Calculated properties

We ran HSE06 on ordered CdSn₀.₅Ge₀.₅N₂ (space group I4̄) and found that its computed lowest direct bandgap is 1.24 eV and its computed E_gap with SO coupling is 1.24 eV.
We ran HSE06 on BiP₉ (space group P2₁/c) and found that its computed lowest direct bandgap is 2.24 eV, its computed E_gap with SO coupling is 1.99 eV and its density is 3.06 g/cc.
We ran HSE06 on potassium metagallate (space group I4̄2d) and found that its computed lowest direct bandgap is 4.71 eV.
We ran HSE06 on Na3Sr2LuW4Re2O24 (space group I-4) and found that its computed lowest direct bandgap is 4.43 eV, its density is 6.39 g/cc and its signed distance to the hull of all other phases (positive above) is 30 meV atom⁻¹.
We ran vdW-DF-cx on Sr₂Cs₂Te₃ (space group R3̄m) and found that its computed lowest direct bandgap is 1.82 eV.
We ran r2SCAN+U+rVV10 on NiBF₅ (space group C2/c) and found that its computed lowest direct bandgap is 4.53 eV.
We ran HSE06 on Cs3Sc3Te2Se4 (space group P-3m1) and found that its computed lowest direct bandgap is 1.63 eV and its computed E_gap with SO coupling is 0.59 eV.
We ran r2SCAN on Ba₃O₇Te₂ (space group C2/c) and found that its computed lowest direct bandgap is 2.82 eV.
We ran HSE06 on Mg3ZnSe4 (space group Pmn21) and found that its computed lowest direct bandgap is 3.39 eV.
When zirconium germanate (space group I4₁/a) is calculated with HSE06, the computed lowest direct bandgap is 5.98 eV and the density is 6.07 g/cc.
We ran HSE06 on ordered In₁.₅Ga₀.₅O₃ (space group Ia3̄) and found that its computed lowest direct bandgap is 2.87 eV, its computed E_gap with SO coupling is 2.79 eV, its density is 6.94 g/cc and its signed distance to the hull of all other phases (positive above) is 45 meV atom⁻¹.
We ran r2SCAN on Zn₂La₆O₆Te₂Se₃ (space group Imm2) and found that its computed lowest direct bandgap is 1.94 eV.